DFT results

When LiGaH4 (I41/a) is calculated with hybrid DFT (HSE06), the calculated min. direct gap is 4.87 eV.
When orthorhombic Ca$_{4}$Si$_{3}$O$_{9}$(OH)$_{2}$ (Ama2) is calculated with hybrid DFT (HSE06), the calculated min. direct gap is 6.60 eV.
When Ba2AsBr (R-3m, No. 166) is calculated with hybrid DFT (HSE06), the calculated min. direct gap is 1.78 eV.
When orthorhombic LiPbCl$_{3}$ (Cmcm) is calculated with DFT (PBEsol), the calculated min. direct gap is 3.78 eV.